DFT results

Task: estimate the PET-OMat-S (machine-learned potential) result for V3Fe3Sn2 [P-6m2] (+4.5% uniaxial strain along [0001]).
Answer: strain energy 19.15 meV per atom and uniaxial normal stress (compression negative) 8.700 GPa

Q: What does DFT (LDA) give for ordered CoGe0.25Si0.75 [R3] (under +3.6% shear between [0001] and [11-20])?
A: The strain energy is 5.079 meV per atom and the shearing stress is 4.200 GPa.

Task: estimate the Tersoff (force field) result for 2H-silicon carbide (ε_biax = -2% in the (0001) plane).
Answer: strain energy 15.96 meV per atom and average in-plane stress (σxx + σyy)/2 (tensile > 0) -12.79 GPa

Task: estimate the PET-OMAD-S (machine-learned potential) result for ZrSi2O6 [C222] (ε_biax = -1.5% in the (100) plane).
Answer: strain energy 3.005 meV per atom and average in-plane stress (σxx + σyy)/2 (tensile > 0) -1.806 GPa

Task: estimate the PET-OMAD-S+D3(BJ) (machine-learned potential) result for Ga3InSe2S2 [P3m1] (+2% [11-20] uniaxial strain).
Answer: strain energy 2.056 meV per atom and uniaxial normal stress (compression negative) 1.475 GPa

Q: What does MACE-MPA-0 (machine-learned potential) give for Sn2GeSiO8 [P2/m] (-3% biaxial strain in the (001) plane, other dimensions held)?
A: The strain energy is 30.71 meV per atom and the average in-plane stress (σxx + σyy)/2 (tensile > 0) is -16.00 GPa.

Q: What does PBE+D3(BJ) give for BiAsSb6Se12 [Pm] (ε_biax = +0.5% in the (001) plane)?
A: The strain energy is 0.352 meV per atom and the average in-plane stress (σxx + σyy)/2 (tensile > 0) is 0.443 GPa.

Q: What does PET-MAD-S 1.6 (machine-learned potential) give for HgZn7Se4S4 [Pm] (-1% biaxial strain in the (001) plane)?
A: The strain energy is 1.761 meV per atom and the average in-plane stress (σxx + σyy)/2 (tensile > 0) is -1.302 GPa.

Q: What does DFT-PBEsol give for beta-cristobalite silica [Fd-3m] (+2.4% [001] uniaxial strain)?
A: The strain energy is 2.477 meV per atom and the uniaxial normal stress (compression negative) is 2.055 GPa.

Q: What does PET-OMAD-S+D3(BJ) (machine-learned potential) give for ordered Na0.5Li0.5H [P4/mmm] (ε_biax = -2% in the (001) plane)?
A: The strain energy is 2.309 meV per atom and the average in-plane stress (σxx + σyy)/2 (tensile > 0) is -1.937 GPa.

Q: What does SevenNet-0 (machine-learned potential) give for W2CoNi [Pmmm] (+2.25% biaxial strain in the (001) plane)?
A: The strain energy is 14.20 meV per atom and the average in-plane stress (σxx + σyy)/2 (tensile > 0) is 7.915 GPa.

Task: estimate the PW91 result for CdLi2SiTe4 [I-4] (under +4.5% shear between [100] and [001]) (remark: doubtful: it includes the strain energy of another functional's geometry).
Answer: strain energy 3.103 meV per atom

Task: estimate the PET-OMat-S+D3(BJ) (machine-learned potential) result for Sn3S5Se [P3m1] (-0.75% biaxial strain in the (0001) plane).
Answer: strain energy 1.117 meV per atom and average in-plane stress (σxx + σyy)/2 (tensile > 0) -1.044 GPa

Q: What does SevenNet-l3i5 (machine-learned potential) give for CsErSe4 [P4/nbm] (+1.6% uniaxial strain along [001], other dimensions held) (remark: not the ground state)?
A: The strain energy is 0.968 meV per atom and the uniaxial normal stress (compression negative) is 0.636 GPa.

Q: What does DFT-PBEsol give for In2Ba3O6 [I4/mmm] (-2.4% (100) biaxial strain, out-of-plane dimension fixed)?
A: The strain energy is 14.66 meV per atom and the average in-plane stress (σxx + σyy)/2 (tensile > 0) is -5.741 GPa.

Task: estimate the PBE+D3(BJ) result for ordered Mg0.5Zn0.5Cl2 [C2/m] (+3.6% (100) biaxial strain, out-of-plane dimension fixed).
Answer: strain energy 14.52 meV per atom and average in-plane stress (σxx + σyy)/2 (tensile > 0) 2.992 GPa

Task: estimate the SevenNet-l3i5 (machine-learned potential) result for Cd3BN3 [P4/mmm] (+1% uniaxial strain along [100]).
Answer: strain energy 0.469 meV per atom and uniaxial normal stress (compression negative) 1.078 GPa

Task: estimate the PET-OMat-S (machine-learned potential) result for tantalum digermanide (TaGe2) [I4/mmm] (+2% [100] uniaxial strain).
Answer: strain energy 2.331 meV per atom and uniaxial normal stress (compression negative) 2.254 GPa

Q: What does DFT-r2SCAN give for ordered Hg0.5Zn0.5S [P3m1] (ε_biax = +1% in the (11-20) plane)?
A: The strain energy is 1.566 meV per atom and the average in-plane stress (σxx + σyy)/2 (tensile > 0) is 1.122 GPa.

Q: What does MACE-MPA-0+D3(BJ) (machine-learned potential) give for lithium hydroxide (LiOH) [P4/nmm] (-0.75% [100] uniaxial strain)?
A: The strain energy is 0.071 meV per atom and the uniaxial normal stress (compression negative) is -0.341 GPa.

Q: What does GFN1-xTB (tight binding) give for In5GaN6 [P3m1] (+1% uniaxial strain along [0001], other dimensions held)?
A: The strain energy is 0.731 meV per atom and the uniaxial normal stress (compression negative) is 1.406 GPa.

Q: What does BLYP give for Na6S5O [P31m] (-0.5% biaxial strain in the (0001) plane)?
A: The strain energy is 0.239 meV per atom and the average in-plane stress (σxx + σyy)/2 (tensile > 0) is -0.313 GPa.

Q: What does SCAN give for c-boron arsenide (+1% (001) biaxial strain, out-of-plane dimension fixed)?
A: The strain energy is 2.559 meV per atom and the average in-plane stress (σxx + σyy)/2 (tensile > 0) is 3.546 GPa.

Q: What does DFT-r2SCAN give for ordered Hf0.5Ti0.5O2 [P21] (+2% [001] uniaxial strain)?
A: The strain energy is 2.881 meV per atom and the uniaxial normal stress (compression negative) is 4.878 GPa.